PBEsol run on monoclinic CdHgZn2Te4 in Cm finished: average electron effective mass = 0.04 m₀
HSE06+D3(BJ) run on monoclinic Nb2Mo3S7Se3 in Cm finished: calculated bandgap = 0.00 eV
PBEsol run on Si8CGe7 in Cm, neutral O interstitial, 32-atom cell finished: mean density of states in a window of roughly ±0.4 eV centred on EF = 0.112 states/eV per atom
r2SCAN run on D024 TiNi3, (0001) face, 14.4 Å slab finished: surface energy = 2.35 J/m2
PBEsol run on cinnabar cadmium(II) telluride in P3121, selenium at the tellurium position (Se(Te)), site fraction 1/12 finished: cell parameter a = 4.486 Å, unit-cell edge length c = 10.23 Å, ⟨d⟩ from the doped site to its 4 NNs = 2.688 Å, relative change in mean atomic volume = -1.549 %
HSE06 run on orthorhombic PtAu3 in Pmmm, (110) face, 7.0 Å slab finished: calculated bandgap = 0.00 eV
N12 run on tetragonal Ba2Ag in I4/mmm, (110) face, 11.5 Å slab (remark: doubtful: it includes the strain energy of another functional's geometry) finished: surface energy = 0.39 J/m2
r2SCAN run on monoclinic Hf2InTe4 in P2/m, tantalum at the hafnium position (Ta(Hf)) (site 1 of 2), site fraction 1/8 finished: mean density of states in a window of roughly ±0.4 eV centred on EF = 0.365 states/eV per atom